## Cs2NaP (P63/mmc), on the lattice of Rb2NaP
LDA results
calculated minimum vertical band gap: 0.737 eV

## sodium hafnium fluoride (Na2HfF6) (P-31m, #162)
r2SCAN results
ΔE_f: -3.64 eV atom⁻¹